Calculated properties

Mg₃HfZr₂N₆ (space group C2/m, monoclinic) was studied in DFT (r2SCAN), where its r.m.s. amplitude of vibration of magnesium parallel to the a axis at 298 K equals 0.072 Å, its u_rms(Mg) along b at 298 K equals 0.077 Å, its rms vibrational amplitude of magnesium in the c direction at 298 K equals 0.071 Å, its r.m.s. amplitude of vibration of hafnium parallel to the a axis at 298 K equals 0.057 Å, its u_rms(Hf) along b at 298 K equals 0.051 Å and its rms vibrational amplitude of hafnium in the c direction at 298 K equals 0.058 Å.

RbGaCr₂O₈ (space group C2/m, monoclinic) was studied in DFT (r2SCAN), where its wavenumber of the most intense infrared band equals 865 cm-1, its band strength A of the most intense IR absorption equals 2566 km/mol, its total integrated IR intensity equals 7700 km/mol and its maximum polar LO phonon wavenumber equals 1043 cm-1.

Zr3Cu4Si4 (space group Immm) was studied in DFT (r2SCAN), where its intrinsic resistivity at 300 K equals 46.0 uOhm cm.

Free holes in SnGeS₃ (space group P2₁/c, monoclinic) was studied in HSE06+SOC, where its maximum PF/τ at 300 K equals 5.1 ×10¹⁰ W/(m K² s), its maximum PF/τ at 600 K equals 14 ×10¹⁰ W/(m K² s) and its maximum PF/τ at 900 K equals 24 ×10¹⁰ W/(m K² s).